Simulation summary

CoZr₂ in I4/mcm, #140, Hf_Zr defect, substituted fraction x = 1/16
functional: vdW-DF3-opt1
remark: doubtful: it includes the strain energy of another functional's geometry
substitutional energy: -0.06 eV

AlIn₂Sb₃ in Cmc2₁, #36, (100) slab, 8.9 Å thick film
functional: HSE
work function: 4.56 eV

Al₄CuNi₃ in Im3̄m, #229, Oᵢ⁰ defect, relative to the pure elements, supercell of 32 atoms
functional: HSE
remark: doubtful: it includes the strain energy of another functional's geometry
defect formation enthalpy ΔHf: -0.53 eV

Hf₂In₄O₁₂Sn in P1, #1
functional: r²SCAN
remark: doubtful
direction-averaged hole mass mh (harmonic mean): 2.728 m₀

Bi₂GaSbTe₆ in Pm, #6, atomically thin sheet, thickness of 2 layers
functional: HSEsol
computed lowest direct bandgap: 0.608 eV

Heusler ScPd2In in Fm-3m, (110) surface, 9.2 Å film
functional: vdW-DF3-opt1
remark: doubtful: it includes the strain energy of another functional's geometry
surface energy: 1.38 J/m2

MnMo₆Te₆ in C2/m, #12, Oᵢ⁰ defect, relative to the pure elements, supercell of 26 atoms
functional: GGA-PBEsol
remark: not the ground state; doubtful: it includes the strain energy of another functional's geometry
defect formation enthalpy ΔHf: -0.32 eV

LuHCl in R-3m, sheet, 2 layers
functional: HSE06+D3(BJ)
density of states within about 0.2 eV of the Fermi energy: 0.112 states/eV per atom

BaO₆V₂ in C2/m, #12, (010) slab, 5.6 Å thick film
functional: MS0
computed band gap: 3.50 eV

Ca₂LaRuSr in P4/mmm, #123
functional: vdW-DF-cx
density of states within about 0.4 eV of the Fermi energy: 0.860 states/eV per atom

Co, (0001) surface slab, ~10 Å thick, outermost Co replaced by Fe
functional: HISS
magnetic moment: 2.29 μB per atom

AgAuScY in F4̄3m, #216
functional: HSE
density of states within about 0.4 eV of the Fermi energy: 0.561 states/eV per atom

C₉LaW₈ in R3m, #160, two solute atoms far from each other
functional: HISS
density of states within about 0.4 eV of the Fermi energy: 0.261 states/eV per atom

AlB3As4 in R3m, (11-20) surface, 3.5 Å film
functional: HSE
computed lowest direct bandgap: 2.336 eV

NiRh₂ in Pmmn, #59, (001) slab, 15.5 Å thick film
functional: HSE
remark: doubtful: it includes the strain energy of another functional's geometry
surface energy: 1.73 J/m2

BiK₄Na₂P in Amm2, #38
functional: LDA
computed band gap: 0.00 eV

IrPd₃Sc₂Si₄ in P4̄m2, #115, V_Ir⁰ defect, 40 atoms per supercell
functional: rMS-RPBEl
density of states within about 0.4 eV of the Fermi energy: 0.433 states/eV per atom

Ga2Al2N3P in R3m, neutral P-on-Ga antisite (next to 1 N), 32-atom cell
functional: GGA-PBEsol
largest host-atom relaxation distance: 0.346 Å

FePt₆V₂ in P6̄2m, #189, (101̄0) slab, 12.7 Å thick film
functional: PBEsol+DMFT
remark: not the ground state
largest persistent d-electron local moment in the paramagnet: 2.687 Bohr magnetons
largest instantaneous d-shell magnetic moment: 2.877 Bohr magnetons

In₂Na₂S₆Si in Cc, #9, V_Na⁰ defect (5-fold site), 44 atoms per supercell
functional: r²SCAN
net spin magnetization integrated over the cell: 1 Bohr magnetons
highest spin magnetic moment among all atomic sites: 0.309 Bohr magnetons

RhSi₂Y₂ in C2/m, #12, (010) slab, 8.3 Å thick film
functional: WC
remark: doubtful: it includes the strain energy of another functional's geometry
surface energy: 1.91 J/m2

L12-ordered CoPt₃
functional: PBEsol+DMFT
largest persistent d-electron local moment in the paramagnet: 1.672 Bohr magnetons
largest instantaneous d-shell magnetic moment: 1.950 Bohr magnetons

ZrNbAlC in P-3m1, (10-10) surface, 8.3 Å film
functional: GGA-PBEsol
computed band gap: 0.00 eV

Al₃B₅N₅P₃ in Cm, #8, V_B⁰ defect (site 1 of 5), 32 atoms per supercell
functional: HSE06+D3(BJ)
remark: doubtful: the cell, or its vacuum, may be too small for this result
computed widest DOS gap near the Fermi level EF: 1.779 eV
net spin magnetization integrated over the cell: 0.500 Bohr magnetons
highest spin magnetic moment among all atomic sites: 0.094 Bohr magnetons

NiSn₅Y₃ in P31m, #157, V_Sn⁰ defect (9-fold site), 27 atoms per supercell
functional: HSE12
density of states within about 0.4 eV of the Fermi energy: 0.413 states/eV per atom

Cd₇Se₃Te₄ in P1, #1, As_Te defect (site 2 of 4), substituted fraction x = 1/8
functional: HSE
computed widest DOS gap near the Fermi level EF: 1.044 eV
computed HOMO-LUMO gap: 0.000 eV

Al₂LaSc₂ in P4/mbm, #127
functional: SevenNet-l3i5 (machine-learned potential)
elastic stiffness c44: 25.84 GPa
Poisson's ratio (Voigt–Reuss–Hill average): 0.311
speed of sound (longitudinal, polycrystalline): 4.873 km s⁻¹
transverse sound velocity vt of the polycrystalline aggregate: 2.552 km s⁻¹
θD from the mean sound velocity: 297.2 K

GeYZr, (100) surface slab, film thickness ~8 Å, plane indexed on the ordered lattice, Tb replacing the outermost Y atoms
functional: GGA-PBEsol
work function: 3.38 eV

Co₂Lu₄Mg₃ in P2/m, #10
functional: r²SCAN
volume per atom: 22.3 A^3/atom

AlCrIn₂O₆ in R3, #146, F_O defect (site 2 of 2), doped with 16.7% fluorine
functional: r²SCAN
net spin magnetization integrated over the cell: 3.985 Bohr magnetons
highest spin magnetic moment among all atomic sites: 3.196 Bohr magnetons

Ba3Fe3Si2TaO14 in P321
functional: GGA-PBEsol
remark: not the ground state
highest spin magnetic moment among all atomic sites: 3.694 Bohr magnetons

GeNi₅ in Cmme, #67, (110) slab, 6.0 Å thick film
functional: r²SCAN
density of states within about 0.2 eV of the Fermi energy: 1.099 states/eV per atom
electron spin polarization in an energy window around EF: -57.46 %
highest spin magnetic moment among all atomic sites: 0.818 Bohr magnetons